r2SCAN+rVV10 run on Li4MnO4F (space group No. 82) finished: ΔE_f = -2.3 eV atom⁻¹
r2SCAN+U run on FeTi3O8 (space group Cmmm) finished: ΔE_f = -2.8 eV atom⁻¹
r2SCAN+rVV10 run on Na3LaZnS4 (space group R3m) finished: ΔE_f = -1.5 eV atom⁻¹
r2SCAN+U run on CsTiO2 (space group No. 82) finished: calculated smallest direct gap = 0.82 eV